compound, case, functional, remark, core-level Zr 3d5/2 binding-energy shift (relative to the substrate's own line) [eV]
"hydroxylated monoclinic ZrO2(-111), with 4.5 bridging OH per nm²", "surface Zr atom (bonded to 6 O; 1.4 Å below the adsorbate-free surface's top heavy atom) beside intact adsorbed EtCOOH, coverage 0.75 per nm²", PBEsol ΔSCF on r2SCAN+rVV10 geometries, "its lab check passed, but had no case like this; at best metastable, as a reacted form is lower; a bond of the surface opens; less sure for a transition metal in a compound", 0.29